r2SCAN+rVV10 gives Sn2S3 (R-3, No. 148) a formation energy of -0.47 eV per atom. Measurements on Sn2S3 (Pnma) find a formation enthalpy of -0.546 eV/atom (298 K).
DFT (r2SCAN) gives SrAgCu (I-4m2, No. 119) a lattice constant a of 4.321 Å, a lattice constant c of 15.84 Å, a density of 5.817 g/cm³, a mean distance to the nearest neighbour of 2.756 Å and a shortest distance between two atoms of 2.384 Å.